With HSE06 (relaxed in HSE06), we obtain for the N_O defect in a-Ga-Zn-O (Ga/Zn = 1/1) (O site originally coordinated by two Ga at 1.83 and 1.88 Å and one Zn at 1.99 Å) (remark: a learned potential made the glass; not checked against measurements, and a related check on crystals missed; one site in one model) a ΔE for filling V_O with ½N2 (q = 0 → -1, EF = E_CBM, negative if favorable) of -1.09 eV and a ΔE for filling V_O with ½N2 (q = +2 → -1, EF = E_CBM, negative if favorable) of -2.51 eV.
Calculations on the reaction HfCl4 → HfCl3* + Cl* at a full inhibitor layer of butyl(dimethylamino)dimethylsilane (bound by SiMe2(nBu)(NMe2) → SiC8H20N* + ½ H2; 2.0 per nm²), less one molecule per cell, on bare W(110) surface (A = 1.48 nm² per cell) with r²SCAN+rVV10 (remark: not checked against measurements) yield a reaction energy with the products still adsorbed, referenced to the separated reactants of -2.61 eV.
Calculations on the gas-phase dissociative electron attachment e⁻ + HfBr(NMe2)3 → HfBr(NMe2)2⁻ + NMe2 with r²SCAN-D4//ωB97X-D3(BJ) (remark: not checked against measurements) yield a thermodynamic threshold (T = 0 K) of 3.66 eV.
With rev-vdW-DF2, we obtain for the MoOI/Mo(321) adsorption system a ΔZPVE on adsorption of 0.03 eV, a net charge of the adsorbed species by Bader analysis of -1.13 e, an adsorption-induced work function shift Δφ for a surface area of 1.11 nm² per adsorbate of -0.06 eV and a harmonic ν_max of the adsorbate of 485 cm-1.
Calculations on decomposition of adsorbed Co(CO)2(NO) to adsorbed Co(CO)2 and adsorbed NO on Al/Co-terminated CoAl(110) with optB88-vdW//rev-vdW-DF2 (remark: the same calculation in rev-vdW-DF2 missed its lab check) yield a forward barrier Ea,fwd, referenced to the adsorbed reactant of 0.89 eV.
With DD-PBE0 on HSE06 geometries, we obtain for Ge_Zr in monoclinic ZrO2 (P2_1/c, monoclinic) (charge +1, spin 1/2, about C1 symmetry, nucleus: Zr with 7 O at 2.03 to 2.22 Å, 2.21 Å from the atom with the most spin) a CQ(⁹¹Zr) of -36.4 MHz and a spin density integrated over the atom's Voronoi cell of -0.011 electrons.
Calculations on La2Au (Pnma) (r2SCAN structure, axes b < a < c) with HSE06 hybrid DFT yield an a-axis ρ₀λ figure of merit in the constant-mean-free-path approximation of 18.2 ×10⁻¹⁶ Ω m², a product of bulk resistivity and electron mean free path for current along b, with constant mean free path of 16.2 ×10⁻¹⁶ Ω m², a ρ₀λ product along c (constant mean free path approximation) of 37.8 ×10⁻¹⁶ Ω m² and a product of bulk resistivity and electron mean free path ρ0λ (constant λ, conductivity averaged over directions) of 20.9 ×10⁻¹⁶ Ω m².
With ωB97X-D3(BJ), we obtain for gaseous ReF4⁺ (triplet, cation of: rhenium tetrafluoride) a zero-point energy of 0.229 eV, a lowest harmonic vibrational frequency of 76 cm-1 and a highest harmonic vibrational frequency of 820 cm-1.